formula & symmetry & system & theory & remark & result \\
\hline
bare Ru(0001) & - & reaction HfCpCl3 → C5H4Cl3Hf* + H* (by C-H scission; HfCpCl3 = trichloro(cyclopentadienyl)hafnium) at a full inhibitor layer of bis(dimethylamino)dimethylsilane (bound by SiMe2(NMe2)2 → SiC6H17N2* + ½ H2; 1.9 per nm²), 1.57 nm² cell, gas at 10 Pa & transition-state theory on r²SCAN+rVV10 & not checked against measurements; the inhibitors move aside, over an unknown barrier; with estimated vibrations & Arrhenius activation energy for reaction from the adsorbed state (250 °C) 0.92 eV; log10 of the attempt frequency for reaction from the adsorbed state in s⁻¹ at 250 °C 12.0; decadic logarithm of the rate coefficient in s⁻¹ for reaction out of the adsorbed state at 250 °C 3.2; log10 of the reverse rate constant in s⁻¹ at 250 °C -0.5; log10 of the reactive sticking coefficient at 250 °C -9.9 \\
gaseous SnF4(CO) & - & name: carbonyltetrafluorotin & PBE0-D3(BJ)//ωB97X-D3(BJ) & not checked against measurements; DFT may falsely share the charge between the ion's pieces & IP_ad (cation is a complex of weakly interacting fragments) 12.06 eV \\
gas-phase reaction Mg(Me-amd)2 → Mg(Me-amd) + Me-amd & - & Me-amd: N,N'-dimethylacetamidinato & a collision-limit estimate on CCSD(T)//PBE0-D3(BJ) & not checked against measurements; the program warned about an electronic state & upper-limit estimate of log10(k$_∞$ / s⁻¹) at T = 200 °C -30.0; upper-limit estimate of log10(k$_∞$ / s⁻¹) at T = 300 °C -21.2; upper-limit estimate of log10(k$_∞$ / s⁻¹) at T = 400 °C -15.1 \\
fluorinated β-Ga2O3(010), with 11.6 F per nm² & - & ligand transfer F* + GeCl4 → Cl* + GeFCl3, which hands Cl to a top Ga atom (originally bonded to 3 F and 2 O), 1.37 nm² cell & r²SCAN+rVV10 & not checked against measurements; the surface is metastable, as it has a lower form & adsorption energy before reaction (negative if bound) -0.89 eV; reaction energy before product desorption, relative to the separated reactants -0.60 eV \\
silicon (space group Fd-3m) substitutionally doped with bismuth to 2.3×10²⁰ atoms/cm³ (0.463 atomic percent) & - & neutral dopants arranged periodically, fixed undoped r2SCAN cell, without spin-orbit interaction & TASK on r²SCAN geometries & not checked against measurements & free electrons per dopant 1 \\
quartz (silicon(IV) oxide) & P3$_2$21 & F$_{\mathrm{i}}$–N$_{\mathrm{O}}$, charge +1, spin 1/2, about C1 symmetry, nucleus: O with 2 Si at 1.58 to 1.63 Å, 2.73 Å from the atom with the most spin & DD-PBE0 on HSE06 geometries & - & isotropic part of the ¹⁷O hyperfine tensor -1.43 MHz; ¹⁷O anisotropic hfi parameter (A∥ − a)/2 -3.56 MHz; ¹⁷O C$_Q$ -5.48 MHz; Voronoi spin population of the atom 0.017 electrons \\
gas-phase reaction Ti(NEtMe)4 → TiH(NEtMe)3 + MeN=CHMe & - & - & r²SCAN-D4//PBE0-D3(BJ) & not checked against measurements & ΔH$_{rxn}$ at 298 K 173.7 kJ/mol \\
gaseous GaCl2(NHtBu) & - & name: (tert-butylamido)dichlorogallium & ωB97M-V without VV10//ωB97X-D3(BJ) & - & permanent dipole moment (PDM) 3.08 D \\